First-principles data

* the reaction SiCl3I* → SiCl3* + I* on Si-terminated IrSi(011) (axes b < a < c): optB88-vdW//rev-vdW-DF2 (remark: not checked against measurements) ΔE_r (each adsorbed species calculated separately) -1.66 eV
* elementary step RuF5* + * → RuF4* + F* on Ru(0001): r2SCAN+rVV10//rev-vdW-DF2 (remark: this method puts whole depositions too far uphill) ΔE_r (each adsorbed species calculated separately) -0.39 eV
* SiFCH3* → CH3* + SiF* on W(110): r2SCAN+rVV10//rev-vdW-DF2 (remark: not checked against measurements) ΔE_r (each adsorbed species calculated separately) -0.97 eV
* reaction AlBrCl(a) → AlCl(a) + Br(a) on Al-terminated γ-TiAl(110): r2SCAN+rVV10//rev-vdW-DF2 (remark: this method puts whole depositions too far uphill; the slab's lower magnetic state isn't used) ΔE_r (each adsorbed species calculated separately) 0.23 eV
* elementary step CHCHC(CHC)CHCH* + * → CHCHC(CHC)CHC* + H* on Co(0001): optB88-vdW//rev-vdW-DF2 (remark: not checked against measurements) ΔE_r (each adsorbed species calculated separately) 0.01 eV
* bare Mo(110), reaction MoO2Cl2 → MoOCl2* + O* at a full inhibitor layer of N,N-dimethylaniline (bound by PhNMe2 → C8H10N* + ½ H2; 2.0 per nm²), 1.54 nm² cell: optB88-vdW//r2SCAN+rVV10 (remark: not checked against measurements) final-state energy with products adsorbed, relative to reactants at infinite separation -2.28 eV
* fluorosilicate glass (SiOF) with 7% F (modelled as Si36F8O68), reaction Si-O + H2O → Si-OH + H-O of one molecule with one Si-O bond, at one 1.62 Å bond picked as typical, with the attacked Si bonded to 4 O, and the leaving O to 2 Si at an angle of 135° to the bond: r2SCAN on r2SCAN+rVV10 geometries (remark: the same calculation in r2SCAN+rVV10 missed its lab check on reaction energies; the glass is a bond-switching model) energy change on reaction, starting from the free gas and the gas-free glass (negative when favoured) 0.55 eV
* amorphous Al2O3 with 7.2 OH/nm², reaction OH* + AcOH → OAc* + H2O (AcOH = acetic acid), A = 1.11 nm² per cell: rev-vdW-DF2//r2SCAN+rVV10 (remark: not checked against measurements; one patch of a glass that a learned potential made; the slab has a lower form) final-state energy with products adsorbed, relative to reactants at infinite separation -0.88 eV
* the reaction BN* → B* + N* on Si-terminated MnP-type RhSi(011) (axes b < a < c): r2SCAN+rVV10//rev-vdW-DF2 (remark: not checked against measurements) ΔE_r (each adsorbed species calculated separately) 2.10 eV
* amorphous hydrogenated silicon carbonitride (a-SiCN:H) containing 39 at.% hydrogen (Si36N22C28H54 model), reaction Si-N + H2 → Si-H + H-N of one molecule with one Si-N bond, search over bonds of this kind, lowest result: r2SCAN+rVV10 (remark: this method missed its lab check on reaction energies; the glass is a bond-switching model) energy change on reaction, starting from the free gas and the gas-free glass (negative when favoured) -0.79 eV
* amorphous HfO2 with 6.7 OH per nm², reaction [C4H9S]* + HfCp2Me2 → Me* + [C4H9S]Hf(C5H5)2Me (HfCp2Me2 = bis(cyclopentadienyl)dimethylhafnium) at a full inhibitor layer of butanethiol (bound by BuSH + OH* → C4H9S* + H2O; 3.3 per nm²), 1.19 nm² cell: HSE06-D3(BJ)//r2SCAN+rVV10 (remark: not checked against measurements; one patch of a glass that a learned potential made) final-state energy with products adsorbed, relative to reactants at infinite separation 0.24 eV
* phosphosilicate glass (PSG) with P:Si = 1:8 (Si32P4O74 model), reaction P=O + HF → P(F)-OH of one molecule with one P=O bond, averaged over 3 representative bonds: PBE0-D3(BJ) on r2SCAN+rVV10 geometries (remark: the same calculation in r2SCAN+rVV10 missed its lab check on reaction energies; the glass is a bond-switching model) energy change on reaction, starting from the free gas and the gas-free glass (negative when favoured) 0.13 eV
* the reaction SiCl3OC(CH3)(CHC(CH3)(O))* → acac* + SiCl3* on Ni/Si-terminated NiSi(111), acac: acetylacetonate: optB88-vdW//rev-vdW-DF2 (remark: not checked against measurements; a lower, chelated state may have been missed) ΔE_r (each adsorbed species calculated separately) -0.76 eV
* amorphous Si40C44H60 (SiC:H, [H] = 42 at.%), reaction Si-H + H2O → Si-OH + H2 of one molecule with one Si-H bond, averaged over 3 representative bonds: PBE0-D3(BJ) on r2SCAN+rVV10 geometries (remark: the same calculation in r2SCAN+rVV10 missed its lab check on reaction energies; the glass is a bond-switching model) reaction energy E_rxn (w.r.t. the isolated molecule and bare glass, by-product outgassed, negative if downhill) -0.61 eV
* a-TiO2, reaction Ti-O + H2O → Ti-OH + H-O of one molecule with one Ti-O bond, search over bonds of this kind, lowest result: rev-vdW-DF2 on r2SCAN+rVV10 geometries (remark: the same calculation in r2SCAN+rVV10 missed its lab check on reaction energies; a learned potential made the glass; the search is unsure in glasses with a metal; the attacked bond doesn't fully break) energy change on reaction, starting from the free gas and the gas-free glass (negative when favoured) -0.65 eV
* reaction Al(Me-amd)(CH3)* → Al(Me-amd)* + CH3* on Rh(111), Me-amd: N,N'-dimethylacetamidinate: RPBE//rev-vdW-DF2 (remark: this method puts whole depositions too far uphill) ΔE_r (each adsorbed species calculated separately) -0.34 eV
* Al(111) with 0.9 F per nm² on its terrace, etch step *Al + *F → AlF(g) (the Al is an adatom, and takes F from the terrace), 1.10 nm² cell: r2SCAN+rVV10 (remark: not checked against measurements) reaction energy to the separated products 1.00 eV, reaction energy to the adsorbed products, before desorption -0.21 eV, energy of the desorbed gaseous product relative to its adsorbed state 1.21 eV, energy of reaction forming the adsorbed product, lowest-energy structure found -0.57 eV, negative of the adsorption energy of the gaseous product in its most stable adsorbed form found 1.57 eV
* the reaction CH3CH(CH2)CH3* → CH3C(CH2)CH3* + H* on Al/Co-terminated CoAl(110): optB88-vdW//rev-vdW-DF2 (remark: not checked against measurements) ΔE_r (each adsorbed species calculated separately) -0.54 eV
* otherwise bare Ge(001)-(2×1), reaction In(CH3)2* → InCH3* + CH3* (decomposition of an adsorbed fragment; the group's CH3 moves to a surface Ge atom that is bonded to its site, and its In atom bonds to a surface Ge atom that is two bonds from its site) at neighbouring atoms of two dimers in one row (Ge-In(CH3)2 and Ge-CH3), A = 2.56 nm² per surface cell: r2SCAN+rVV10 (remark: not checked against measurements; the surface rearranged as it relaxed) reaction energy -0.94 eV
* the reaction CHCO* → CH* + CO* on Ni(111): optB88-vdW//rev-vdW-DF2 (remark: not checked against measurements) ΔE_r (each adsorbed species calculated separately) -0.88 eV
* O* + NH3* → OH* + NH2* on Si-terminated CoSi2(111): optB88-vdW//rev-vdW-DF2 (remark: not checked against measurements) ΔE_r (each adsorbed species calculated separately) -0.54 eV
* dried amorphous SiO2 surface exposing strained Si sites (free OH density 1.4 nm⁻²), reaction SiH3Me → SiH2Me* + H* (opening one of the surface's Si-O bonds; SiH3Me = methylsilane), A = 1.45 nm² per cell: r2SCAN+rVV10 (remark: not checked against measurements; one patch of a glass that a learned potential made; the slab has a lower form) final-state energy with products adsorbed, relative to reactants at infinite separation -1.80 eV
* Si(111), with one F on each top Si atom, etch step (*Si)2SiF2 + F2(g) → (*Si)SiF3 + *SiF (F2 breaking the Si-Si back bond; once the site has reacted with 1 F2), 1.15 nm² cell: RPBE//r2SCAN+rVV10 (remark: not checked against measurements; a ligand bridges two atoms, which the equation doesn't show; an adsorbed atom starts beneath the surface; other bonds change too) ΔE from the separated reactants to the product -5.40 eV
* reaction H2* + F* → HF* + H* on Ru/Si-terminated CsCl-type RuSi(110): optB88-vdW//rev-vdW-DF2 (remark: not checked against measurements) ΔE_r (each adsorbed species calculated separately) 0.87 eV
* elementary step CH3NHCH2* + * → CH3NHCH* + H* on Ir(111): optB88-vdW//rev-vdW-DF2 (remark: not checked against measurements) ΔE_r (each adsorbed species calculated separately) -0.09 eV
* reaction Mo((CH3)3CN)(N(CH3)2)2* → Mo(N(CH3)2)2* + (CH3)3CN* on Si-terminated Mo3Si(110): optB88-vdW//rev-vdW-DF2 (remark: this method puts whole depositions too far uphill) ΔE_r (each adsorbed species calculated separately) -0.59 eV
* elementary step CH3NHC* + * → CH3NC* + H* on Cu(111): RPBE//rev-vdW-DF2 (remark: not checked against measurements) ΔE_r (each adsorbed species calculated separately) -0.05 eV
* wz-CoO(0001) with 5.7 bridging OH nm⁻², as a model of the native oxide on cobalt, reaction [C2H3O2]* + MoCl5 → Cl* + [C2H3O2]MoCl4* at a full inhibitor layer of acetic acid (bound by AcOH + OH* → C2H3O2* + H2O; 5.7 per nm²), less one molecule per cell,, A = 1.40 nm² per cell: optB88-vdW//r2SCAN+rVV10 (remark: not checked against measurements; other bonds change too; this method nearly closes the oxide's gap) final-state energy with products adsorbed, relative to reactants at infinite separation -0.98 eV
* Si0.5Ge0.5(100) (2×1) reconstruction with one H on each atom of the dimers, etch step (*Ge)2(*SiH)GeH + H(g) → (*Ge)2GeH2 + *SiH• (H• breaking the Ge-Si dimer bond, from the Ge side), surface area of 1.22 nm² per cell: RPBE//r2SCAN+rVV10 (remark: not checked against measurements; one random arrangement of the alloy) ΔE from the separated reactants to the product -1.01 eV
* splitting of adsorbed CH2N into adsorbed HCN and one hydrogen adatom on the silicon-terminated (210) face of TiSi (axis lengths b < c < a): optB88-vdW//rev-vdW-DF2 (remark: not checked against measurements) ΔE_r (each adsorbed species calculated separately) 0.59 eV
* SiH3I(a) → SiH3(a) + I(a) on the Si-terminated (10-12) face of TaSi2: optB88-vdW//rev-vdW-DF2 (remark: not checked against measurements; the surface itself rearranges) ΔE_r (each adsorbed species calculated separately) -1.39 eV
* *Al(CH3)3Br → *Al(CH3)2Br + *CH3 on the Al-terminated (110) facet of Al3Ta: RPBE//rev-vdW-DF2 (remark: this method puts whole depositions too far uphill) ΔE_r (each adsorbed species calculated separately) -0.43 eV